Task: estimate the LAK on r2SCAN geometries result for a Zn atom (with a share of the trapped electrons; neighbours O at 1.95, 1.98 and 2.37 Å; nearest metal Zn at 2.41 Å; 2.38 Å from the defect) at interstitial H (charge -1; as a hydroxyl; nearest metals Zn at 2.4 Å, Zn at 2.4 Å, Zn at 2.6 Å, Zn at 2.6 Å and Zn at 2.7 Å) in amorphous Ga-Zn oxide (Ga:Zn = 1:5) (remark: such values missed their lab check; a learned potential made the glass; metals trap two of the electrons, and in HSE06 such forms are almost never as stable as charge +1; includes a lasting rearrangement of the glass).
Answer: ⁶⁷Zn C_Q 35.0 MHz and asymmetry parameter of the nuclear quadrupole interaction 0.63

Task: estimate the DFT (r2SCAN) result for a Zn atom (bonded to 4 O; 2.70 Å from the defect) at an O vacancy (charge 0; the missing O was bonded to 2 In and 1 Ga; nearest metals Ga at 1.6 Å, In at 1.7 Å, In at 2.2 Å, Zn at 2.7 Å and Ga at 2.7 Å) in amorphous In-Ga-Zn-O (In:Ga:Zn = 1:3:2) (remark: not checked against measurements; a learned potential made the glass; with the core hole its sign may differ).
Answer: initial-state Zn 1s core-level shift (CLS) from the mean Zn binding energy in the defect-free film -0.14 eV and initial-state contribution to the Zn 1s binding energy shift, referenced to the same atom with no defect present -0.32 eV

Q: What does r2SCAN+rVV10 give for Hf(NEtMe)4 adsorbed on amorphous SiO2 with 4.1 F per nm² (undissociated, 0.69 molecules/nm²) (remark: not checked against measurements; one small patch, and a learned potential made the glass; the surface is metastable, as it has a lower form)?
A: The ΔE_ads (negative means binding) is -1.40 eV.

Q: What does HSE06 + Boltzmann transport with a constant mean free path give for RbTe6 [C2/c] (r2SCAN structure, axes b < a < c) (remark: the same calculation in r2SCAN missed its lab check; without dispersion, so weakly bound layers or chains may lie too far apart; so anisotropic that a polycrystal's value can lie far from the mean; numerically unsure, as it hardly conducts in one direction)?
A: The ordinary Hall effect (OHE) coefficient averaged over orientations at 295 K (weak field, negative for electrons) is 54.1 ×10⁻¹⁰ m³/C.

Task: estimate the DFT (r2SCAN) result for an O atom (bonded to 2 In and 2 Zn; 2.95 Å from the defect) at an O vacancy holding one H (charge -1; as H on metal; the missing O was bonded to 2 In, 1 Ga and 1 Zn; nearest metals Ga at 1.7 Å, Zn at 2.6 Å, In at 2.6 Å, In at 3.0 Å and Zn at 3.4 Å) in low-density a-InGaZnO4 model with ρ = 4.75 g·cm⁻³ (remark: such values missed their lab check; a learned potential made the glass; it may ionize in a larger cell; metals trap two of the electrons, and in HSE06 such forms are almost never as stable as charge +1; includes a lasting rearrangement of the glass).
Answer: nuclear quadrupole coupling constant C_Q of ¹⁷O 2.48 MHz and asymmetry parameter of the nuclear quadrupole interaction 0.43

Task: estimate the RPBE//rev-vdW-DF2 result for NBN* dissociation to BN* + N* at the (0001) surface of ruthenium.
Answer: activation energy from the adsorbed reactant 1.20 eV

Q: What does r2SCAN on r2SCAN+rVV10 geometries give for an N atom (in N2; bonded to N) of reacted N2O (split into N2 (on Ir) and O (on Ir)) on adsorbate-free Ir (111) facet (0.98 nm⁻² coverage) (remark: other products may be lower)?
A: The N Bader charge (ground state) is 0.36 e, the Q_Bader of N (final state, incl. core-hole charge) is -0.56 e and the ΔN_Bader of the adsorbate (core-hole state minus ground state, overestimates charge transfer) is 0.97.

Task: estimate the transition-state theory on r2SCAN+rVV10 result for the reaction Si-O + NH3 → Si-NH2 + H-O of one molecule with one Si-O bond in hydrogen-free silicon oxycarbide glass with 9 atomic percent carbon (simulated as Si42C10O64) (site selected as typical, Si–O distance 1.61 Å, first shell of 4 O for the attacked Si and 2 Si for the leaving O, Si–O–Si = 122°) (remark: not checked against measurements; the glass is a bond-switching model; no tunnelling or back reaction).
Answer: decadic logarithm of the kinetic prefactor in s⁻¹ with the zero-point vibrational term at 900 °C 14.0

Q: What does DFT (r2SCAN) give for an O atom (bonded to 1 In and 2 Ga; 2.81 Å from the defect) at interstitial H (charge -1; as a hydroxyl; nearest metals Zn at 2.4 Å, Zn at 2.4 Å, Zn at 2.6 Å, Ga at 2.7 Å and Ga at 2.8 Å) in amorphous In-Ga-Zn-O (In:Ga:Zn = 1:3:6) (remark: not checked against measurements; a learned potential made the glass; metals trap two of the electrons, and in HSE06 such forms are almost never as stable as charge +1; includes a lasting rearrangement of the glass; without the cell's charged background, about 0.2 eV higher per unit of positive charge; with the core hole its sign may differ)?
A: The initial-state O 1s core-level shift (CLS) from the mean O binding energy in the defect-free film is 0.39 eV and the initial-state contribution to the O 1s binding energy shift, referenced to the same atom with no defect present is -0.16 eV.

Q: What does optB88-vdW//r2SCAN+rVV10 give for the reaction C2H3O2* → C2H3O* + O* at a full inhibitor layer of acetic acid (bound by AcOH → C2H3O2* + ½ H2; 7.4 per nm²) on bare (110) face of tungsten (in-plane cell area 1.48 nm²) (remark: r2SCAN+rVV10 missed its lab check on layers' densities and losses)?
A: The activation energy Ea is 2.17 eV.

Task: estimate the scalar-relativistic MP2 result for an isolated pair of neutral C and Sc atoms (lowest electronic state found, classical scattering by the repulsive part of the potential, by centre-of-mass energy) (remark: not checked against measurements).
Answer: diffusion cross section at 100 eV 1.92 Å², diffusion cross section at 300 eV 1.11 Å², diffusion cross section at 1000 eV 0.469 Å² and diffusion cross section at 3000 eV 0.184 Å²

Task: estimate the RPBE on r2SCAN geometries result for B at an Ta site in a-Ru50Ta50 (avg. over sites) (remark: not checked against measurements; a learned potential made the glass; some hops differ from the host atom's; only 1 site gave a value; sites were chosen for an easy hop of the host's atom).
Answer: binding energy of the solute–V_Ta pair at neighbouring sites (positive = bound) 0.35 eV